DFT results

Pb2MnTeO6 [C2/m, no. 12]
functional: r2SCAN+U
net magnetic moment μ: 0.00 μ_B/atom